* ScPd3 on AlGaN2(0001): r²SCAN with HSE06 band edges (remark: this method failed its lab check) Schottky barrier height for electrons 2.06 eV, Schottky barrier height for holes 2.12 eV
* hexagonal NbSe2(0001) contact on orthorhombic Bi2TeO6(110): r²SCAN+rVV10 with HSE06 band edges (remark: this method failed a lab check: a barrier's change between two metals on one substrate) Schottky barrier height for electrons 1.55 eV, Schottky barrier height for holes 1.42 eV
* Pd on InP(001): r²SCAN with HSE06 band edges (remark: this method failed a lab check: a barrier's change between two contacts on one III–V crystal; this method failed a lab check: a barrier's change between two nitrides or other such compounds on Si or Ge) Schottky barrier height for electrons 0.34 eV, Schottky barrier height for holes 1.00 eV [observed: Pd on InP: Schottky barrier for electrons 0.41 eV (300 K, n-type, highest reported value), Schottky barrier for holes 0.82 eV ((100) face, 300 K, p-type, chemically etched surface, I-V)]
* PdCu/Si(110): r²SCAN with HSE06 band edges (remark: this method failed its lab check) Schottky barrier height for electrons 0.59 eV, Schottky barrier height for holes 0.53 eV
* TiN(001)/InP(001) heterojunction with Pt replacing Ti at the interface, sheet concentration of 1.43×10¹⁴ atoms/cm²: r2SCAN meta-GGA (remark: the Fermi level reaches a band edge; an idealized interface; this method failed its lab check on Si and Ge) n-type SBH -0.19 eV, p-type SBH 1.22 eV
* P-6m2 WC(11-20) on Pnma SrZnO2(001): r²SCAN+rVV10 with HSE06 band edges (remark: this method failed a lab check: a barrier's change between two metals on one substrate) Schottky barrier height for electrons 0.69 eV, Schottky barrier height for holes 3.17 eV
* Au5Sn/InGaP2(001): r²SCAN with HSE06 band edges (remark: this method failed its lab check) Schottky barrier height for electrons 1.01 eV, Schottky barrier height for holes 0.72 eV
* Sb impurity on the N site at the Pt(001)/GaN(0001) interface, sheet concentration of 1.42×10¹⁴ atoms/cm²: HSE06 hybrid DFT (remark: a nearly equal site gives another shift; the cell has a built-in field; a lone dopant may differ; an idealized interface; the same calculation in r2SCAN failed its lab check on Si and Ge) n-type SBH 0.97 eV, p-type SBH 2.23 eV
* ScH2/Cd2SeTe(001): r²SCAN with HSE06 band edges (remark: this method failed its lab check) Schottky barrier height for electrons -0.07 eV, Schottky barrier height for holes 1.17 eV
* hexagonal TiB2(0001) contact on orthorhombic BaB2Se6(001): r²SCAN+rVV10 with HSE06 band edges (remark: this method failed a lab check: a barrier's change between two metals on one substrate) Schottky barrier height for electrons 0.36 eV, Schottky barrier height for holes 2.23 eV
* Pt/α-Ga2O3(0001): r²SCAN with HSE06 band edges (remark: this method failed its lab check) Schottky barrier height for electrons 0.88 eV, Schottky barrier height for holes 3.74 eV [observed: Pt on Ga2O3 (β): Schottky barrier for electrons 1.59 eV (single crystal, (010) face, 300 K, C-V)]
* Hf5Si3/Si(001), with segregated Li: r²SCAN with HSE06 band edges (remark: this method failed its lab check) Schottky barrier height for electrons 0.27 eV, Schottky barrier height for holes 0.85 eV